| Compound | Space group | Case | Theory | Magnetic moment per atom [μ_B/atom] |
|---|---|---|---|---|
| copper(II) metavanadate (CuV2O6) | P-1 | -1.6% (001) biaxial strain | r²SCAN | 0.1 |